DFT results

orthorhombic PtRh3V12 (space group Pmmm, no. 47) was studied in DFT-r2SCAN, where its avg. Bader vol. (V) equals 10.9 Å3, its avg. Bader vol. (Rh) equals 20.5 Å3 and its avg. Bader vol. (Pt) equals 22.3 Å3.